r2SCAN gives Ce2H4S (No. 166) a closest Ce–H contact distance of 2.29 angstrom and a closest H–S contact distance of 2.96 angstrom.
r2SCAN predicts that CaScAu2Ga2 (P-3m1) has a formation energy of -0.8 eV per atom.
r²SCAN+U predicts that KFe(HPO3)2 (P63mc) has an E_hull of 34 meV atom⁻¹ and a theoretical density of 2.81 g/cm3.
r2SCAN predicts that Zn2Pd4ZrMg (No. 123) has a bandwidth of hyperbolic dispersion of 0.00 eV and a mean interband ε″ (800–2500 nm) of 24.
r2SCAN predicts that RhMoNbTa (No. 99) has a number of 5d electrons per tantalum atom in filled states of 3.8, a barycentre of the filled part of the Ta 5d band referenced to the Fermi energy of -2.99 eV, a number of 4d electrons per niobium atom in filled states of 4.1, a barycentre of the filled part of the Nb 4d band referenced to the Fermi energy of -2.81 eV, a number of 4d electrons per molybdenum atom in filled states of 5.3 and a barycentre of the filled part of the Mo 4d band referenced to the Fermi energy of -2.51 eV.
r2SCAN gives Pb3MnLa5 (No. 57) a magnetic moment of 0.2 μ_B/atom.
HSE06 gives Sc4NIBr4 (No. 12) a computed band-gap energy (incl. SOC) of 0.00 eV.
r²SCAN+U predicts that FeLiNaCl4 (No. 74) has a formation energy of -1.7 eV per atom.
r2SCAN predicts that Ti3NiPt2 (Cmmm) has a log-log slope of magnetic moment versus volume of 0.89 and a bulk modulus B of 192 GPa.
r²SCAN+rVV10 shifted to the HSE06 gap gives C24H30Cl4N4O2 (P-1) a RI at 589 nm (vibration direction 52° from b) of 1.57, a RI at 589 nm (vibration direction 41° from a) of 1.86 and a RI at 589 nm (48° from the c axis) of 1.99.
r2SCAN predicts that YIr6Ge4 (P-6m2) has a reflectivity (450 nm) of 47 %, a reflectivity (550 nm) of 49 %, a reflectivity (633 nm) of 49 % and a reflectivity (650 nm) of 50 %.
r2SCAN predicts that MoNbAgO6 (No. 163) has a number of 2p electrons per oxygen atom in filled states of 4.8 and a centroid of the occupied O 2p PDOS (E_VBM = 0) of -3.82 eV.
r2SCAN predicts that PdRh3Sb2 (No. 26) has an absorptive part of the interband relative permittivity at 0.5 eV of 42, an absorptive part of the interband relative permittivity at 0.75 eV of 42, an absorptive part of the interband relative permittivity at 1 eV of 39, an absorptive part of the interband relative permittivity at 1.25 eV of 34, an absorptive part of the interband relative permittivity at 1.5 eV of 26 and an absorptive part of the interband relative permittivity at 2 eV of 20.
r²SCAN+U gives WYBa2O6 (No. 84) a size of the spin moment per tungsten atom with spin-orbit interaction included of 0.42 Bohr magnetons and a net spin magnetic moment including spin–orbit interaction of 0.97 μB per formula unit.
r2SCAN predicts that Ba3RhAu (P21/m) has an average Bader volume per Ba atom of 35.4 Å³, an average Bader volume per Rh atom of 38.3 Å³ and an average Bader volume per Au atom of 47.7 Å³.
r²SCAN+U predicts that Ba2Mn2TiSi2O13P (No. 2) has an E_hull of 30 meV atom⁻¹ and a theoretical density of 4.33 g/cm3.